With r2SCAN meta-GGA, we obtain for Mg<sub>2</sub>Ta<sub>2</sub>O<sub>7</sub> (C2/m, no. 12) an average Mg-site bond length (6 nearest neighbors) of 2.152 Å.
Calculations on Mg2V2O7 (C2/m) with r2SCAN meta-GGA yield an average Mg-site bond length (6 nearest neighbors) of 2.105 Å.
Calculations on MgSnZn<sub>2</sub>Te<sub>4</sub> (C2/m, no. 12) with r2SCAN meta-GGA yield an average Mg-site bond length (6 nearest neighbors) of 2.999 Å.
Calculations on CsMgInBr<sub>2</sub>Cl<sub>4</sub> (C2, no. 5) with r2SCAN meta-GGA yield an average Mg-site bond length (6 nearest neighbors) of 2.572 Å.
With r2SCAN meta-GGA, we obtain for MgCdH2O2F2 (Pm) an average Mg-site bond length (6 nearest neighbors) of 2.077 Å.